Computed values

At the PET-MAD, on structures that it relaxed and DFT didn't level, the (114) surface plane of Mn5In2Si [I4/mmm, No. 139] (remark: on the second side of (114), with the saddle 1.35 eV below the gas) shows a barrier to splitting gaseous N2 by a learned potential, which relaxed the structures of 0.00 eV.
At the PET-MAD, on structures that it relaxed and DFT didn't level, the (110) surface plane of MnCo3Al2 [P4/mmm, No. 123] (remark: on (110), with the saddle 0.53 eV below the gas) shows a barrier to splitting gaseous N2 by a learned potential, which relaxed the structures of 0.00 eV.
At the PET-MAD, on structures that it relaxed and DFT didn't level, the (010) surface plane of Mn2Co3Al [Cmmm, No. 65] (remark: on the MnCo side of (010), with the saddle 1.10 eV below the gas) shows a barrier to splitting gaseous N2 by a learned potential, which relaxed the structures of 0.00 eV.